Simulation summary

- rock-salt YAs in Fm-3m: DFT-r2SCAN (remark: metallic, and in good metals electrons carry most of the heat) Wiedemann–Franz estimate of κ_e at T = 300 K 19 W/(m·K), B/G ratio 1.42, longitudinal sound velocity v_L 5.37 km s⁻¹, transverse sound velocity 3.23 km s⁻¹, average speed of sound 3.58 km s⁻¹, Debye temperature θ_D 366 K, κ_ph,min 0.78 W/(m·K)
- TlLuTe2 in R-3m: r2SCAN+rVV10 shear modulus 23.2 GPa, tensile modulus 57.8 GPa, Poisson's ratio (μ) 0.24, theoretical density 7.99 g/cm^3, bulk modulus 37.6 GPa, universal anisotropic index 1.3 [experiment: density = 7.73 g/cm³ (α-NaFeO2 type, X-ray density)]